- ordered Sr3Ta0.125Nb1.875O8 (R3m, rhombohedral): r2SCAN meta-GGA density 4.79 g/cm³, energy above competing phases 65 meV/atom, cohesive energy 6.31 eV/atom